DFT results

Within r2SCAN, InNb3S6 (P6322) is found to have a net magnetic moment μ of 0.00 μB/atom.